DFT results

Q: What does PBEsol give for a 5-atom In cluster on bare cubic TaN(100), distorted (lowest flat-lying form) (remark: a soft, vacancy-free slab, unlike the real crystal)?
A: The shortest In-In distance within the cluster is 3.11 Å, the shortest distance to a surface N atom is 2.38 Å, the net Bader charge on the cluster is 0.35 e, the net Hirshfeld spin moment on the cluster is 0.0 μB and the adhesion energy against the free cluster frozen in this shape (positive if bound) is 6.75 eV.